DFT results

rev-vdW-DF2 gives solid C10H30O11Si8 (SMILES C[Si]1(C)O[Si]2(C)O[Si]3(C)O[Si](C)(C)O[Si]4(C)O[Si](C)(O2)O[Si](C)(O1)O[Si](C)(O3)O4) (molecular crystal, space group Pnna, 8 formula units per primitive cell) a mean Si-O bond length of 1.644 Å, a mean Si-C bond length of 1.852 Å, a shortest intermolecular C-H contact of 2.78 Å, a shortest intermolecular Si-H contact of 3.20 Å and a shortest intermolecular H-H contact of 2.29 Å.